First-principles data

- Sc2SiS (Cmcm): r2SCAN density of states within about 0.4 eV of the Fermi energy 0.482 states/eV per atom
- lithium gadolinium oxide LiGdO<sub>2</sub> (Pnma), (001) facet, 7.9 Å film: PBEsol+SOC highest spin magnetic moment among all atomic sites 6.738 μ_B, maximum magnitude of the site-projected orbital moment 0.025 μ_B
- MgNbPd<sub>6</sub> intermetallic (P4/mmm): r2SCAN density of states within about 0.4 eV of the Fermi energy 0.487 states/eV per atom
- indium sulfide In<sub>2</sub>S<sub>3</sub>, As<sub>S</sub> defect (site 3 of 3) in a sheet, 1 in 12: HSE06 theoretical width of the largest electronic gap close to E<sub>F</sub> 1.524 eV, theoretical HOMO-LUMO energy gap ΔE<sub>HL</sub> 1.524 eV, net spin magnetization integrated over the cell 1 μ_B, highest spin magnetic moment among all atomic sites 0.396 μ_B
- vanadium molybdenum antimonide VMoSb<sub>4</sub> (Cm), W<sub>Mo</sub> defect, 1 in 6: MACE-MPA-0 (machine-learned potential) substitution energy E<sub>sub</sub> 0.65 eV
- 8H-ZnS, Hg<sub>Zn</sub> defect (site 2 of 4), 12.5% Hg: HSE06 cell parameter a 3.872 Å, lattice constant c 25.45 Å, average of the 4 shortest interatomic distances from the doping site 2.509 Å, change in average atomic volume 3.447 %
- lanthanum rhodium platinum boride LaRh<sub>2</sub>PtB (P2/m), Hf<sub>La</sub> defect, 1 in 6: vdW-DF3-opt2 (remark: doubtful: it includes the strain energy of another functional's geometry) substitution energy E<sub>sub</sub> 0.17 eV
- In4NAs3 (Amm2), neutral In-on-As antisite (site 1 of 2), 32-atom cell, from the pure elements: r2SCAN+D4 formation energy E<sub>f</sub> 1.69 eV
- kesterite-type CZGeS, Na-for-Ge substitution (Na_Ge), 1 of 4 replaced: MACE-MPA-0 (machine-learned potential) substitution energy E<sub>sub</sub> 0.70 eV
- ScHf<sub>3</sub>Ir<sub>12</sub> intermetallic (P4/mmm), H<sub>i</sub><sup>0</sup> defect, 32-atom cell, from the pure elements: PBEsol formation energy E<sub>f</sub> -0.26 eV
- Ca<sub>8</sub>BiAs<sub>3</sub>O<sub>2</sub> (Amm2): r2SCAN m<sub>e</sub>* 0.28 m_e
- Sc<sub>2</sub>NiAl intermetallic (P4/mmm), (110) facet, 4.5 Å film: LDA (remark: doubtful: it includes the strain energy of another functional's geometry) specific surface energy 1.57 J m⁻²
- TiMnRh<sub>2</sub> intermetallic (P4/mmm), Rh<sub>Mn</sub><sup>0</sup> defect, 32-atom cell, from the pure elements: PBEsol formation energy E<sub>f</sub> 0.69 eV
- Au<sub>6</sub>CuInSn<sub>8</sub> intermetallic (P-3m1), Bi<sub>Sn</sub> defect (site 2 of 4), 1 in 24: BEEF-vdW substitution energy E<sub>sub</sub> 0.19 eV
- MgAg<sub>5</sub>Ga<sub>6</sub> intermetallic (C2/m), Mg<sub>Ga</sub><sup>0</sup> defect (site 2 of 2), 36-atom cell: r2SCAN mean radial displacement of the defect's first coordination shell (positive outward) 0.018 Å, maximum atomic displacement in the host lattice 0.072 Å
- Ta<sub>2</sub>VW<sub>3</sub> intermetallic (P4/mmm): mBEEF (remark: doubtful: it includes the strain energy of another functional's geometry) formation enthalpy -0.08 eV atom⁻¹